DFT results

r2SCAN on HSE06 geometries gives Si<sub>As</sub>–Si<sub>As</sub> in zincblende GaAs (space group F-43m) (charge -1, spin 1/2, about C2v symmetry, nucleus: Ga with 1 Si at 2.41 Å and 3 As at 2.46 to 2.49 Å, 2.41 Å from the atom with the most spin, mean of 2 alike) (remark: probably depends on the cell's size) a net spin within the atom's Voronoi cell of 0.035 electrons.